Zn3Al in C2/m, +2% biaxial strain in the (010) plane by HISS (remark: doubtful: the k-mesh, or the interpolation on it, may be too coarse) => strain energy 0.924 meV/atom, mean in-plane stress σ∥ (positive = tensile) 0.285 GPa
Sb2ScAlO6 in R3m by r2SCAN => atomic volume 13.0 A^3/atom
Cd₂Na₂SnTe₄ in C2/m, No. 12 by PBEsol => softest optical mode frequency at q = 0 (negative if unstable) 27.66 cm⁻¹
AgCu₄Li₅ in Cmmm, No. 65, -2.25% uniaxial strain along [100] by HSE06 => electronic density of states near the Fermi level (within about 0.2 eV) 0.259 states/eV per atom, uniaxial stress (tension positive) -1.586 GPa
Br₆InRbZn in P312, No. 149 by PBEsol+D3(BJ) => electron effective mass m* 0.49 m0
YLuNi2Sb2 in P-4m2, 1 + 1 superlattice by PBEsol (remark: doubtful: the gap is so narrow that the bands may be inverted) => electron effective mass m* 0.72 m0
MgCu2Te2 in R-3m by PBEsol (remark: doubtful) => static εr 17.4
Co₂Mo₃Ni in P6̄m2, No. 187, on the lattice of Mo3Ru2Ni by SevenNet-0 (machine-learned potential) => softest optical mode frequency at q = 0 (negative if unstable) 40.27 cm⁻¹
Ca₃Se₂Te in P3̄m1, No. 164 by N12 => softest optical mode frequency at q = 0 (negative if unstable) 78.24 cm⁻¹, relative permittivity εr (electronic contribution, averaged over directions) 6.292, orientationally averaged refractive index in the long-wavelength limit 2.508, birefringence Δn (ne − no) -0.020
CaMgSi in P4/nmm by PBEsol => formation energy -0.43 eV atom⁻¹
BiSSbSeTe in Cm, No. 8 by HSE06+D3(BJ) => atomic volume 27.2 A^3/atom
Pt₇Sc in Fm3̄m, No. 225 by TM => computed band gap Eg 0.00 eV
ordered Sn₀.₂₅Ge₀.₇₅S₂ in P1, No. 1 by PBEsol => bulk elastic modulus 17 GPa
O₈Sr₃Ta₂ in R3̄m, No. 166, on the lattice of Ba3Ta2O8 by HSE06 => computed band gap Eg 5.31 eV
F₃Ni in Pm3̄m, No. 221, on the lattice of TiF3 by r²SCAN+rVV10 (remark: doubtful) => total magnetic moment per atom 0.35 μB/atom
GaSc₂Zr in P4/mmm, No. 123 by r2SCAN => electronic density of states near the Fermi level (within about 0.2 eV) 0.867 states/eV per atom, mean Fermi velocity ⟨vF⟩ 2.984 10⁵ m/s, orientationally averaged unscreened plasma frequency 3.832 eV, ab-plane unscreened plasma frequency 4.296 eV, bulk resistivity × MFP, directional mean 13.41 10⁻¹⁶ Ω m², ρλ perpendicular to the c-axis 10.89 10⁻¹⁶ Ω m²